Formula	Space group	Theory	Remark	Alloy formation enthalpy from the P63mc parent compounds MgSe and CaSe [meV per atom]
Ca3MgSe4	Imm2	MACE-MPA-0 (machine-learned potential)	doubtful: the cell and its end members may not have kept one structure	37.83